- In2AsSb (No. 115): DFT-PBEsol (remark: doubtful) shear modulus (Hill average) 20.94 GPa, Young's modulus (Hill average) 54.90 GPa, elastic constant C11 78.21 GPa, elastic constant C12 29.15 GPa, elastic constant C13 38.10 GPa, elastic constant C33 69.11 GPa
- Zn2Ge (No. 227): DFT-r2SCAN (remark: doubtful: it includes the strain energy of another functional's geometry) formation energy 0.3 eV/atom
- Pb2SSe (No. 164): DFT-PBEsol volume 33 Å³/atom
- RuCoIr2Si8 (No. 10), at 2.5 GPa: RPBE density of states within about 0.4 eV of the Fermi level 0.427 states/eV per atom
- Ga2AlP3 (No. 156): PET-OMAD-S (machine-learned potential) volume 20 Å³/atom
- BaFeSi (No. 14): DFT-PBE formation energy -0.1 eV/atom
- cubic AlAs, +1.5% uniaxial strain along [001]: PBE+D3(BJ) calculated smallest direct gap 1.950 eV [experimental value: unstrained AlAs (F-43m): smallest direct gap = 3.1 eV]
- rhombohedral BiFeO3 (No. 161), +1.2% biaxial strain in the (0001) plane: DFT-PBEsol lattice constant a 5.612 Å, lattice constant c 13.50 Å, density 8.468 g/cm³, mean distance to the nearest neighbour 2.017 Å, shortest distance from O to its first shell of neighbours 1.946 Å, longest distance from O to its first shell of neighbours 2.464 Å [experimental value: unstrained BiFeO3 (rhombohedral R3c perovskite): a = 5.58, c = 13.9 Å (298 K, hexagonal axes); unstrained BiFeO3 (rhombohedral R3c): density = 8.33 g/cm³ (powder, X-ray density, XRD Rietveld)]